First-principles data

Formula  Symmetry  Functional  Result
cesium chromium vanadium selenide CsCr3V2Se8  C2/m, #12  hybrid DFT (HSE06)  calculated min. direct gap 0.40 eV
GaCa2GeAs  P2_1/m, #11  hybrid DFT (HSE06)  calculated min. direct gap 0.92 eV; calculated fundamental gap including spin–orbit effects 0.23 eV; calculated direct band gap with SOC 0.92 eV
CeP2O6F2  P-3m1, #164  hybrid DFT (HSE06)  calculated min. direct gap 3.15 eV; calculated fundamental gap including spin–orbit effects 3.03 eV
SnAg2GeS4  Pmn2_1, #31  hybrid DFT (HSE06)  calculated min. direct gap 2.43 eV; calculated fundamental gap including spin–orbit effects 2.17 eV; calculated direct band gap with SOC 2.36 eV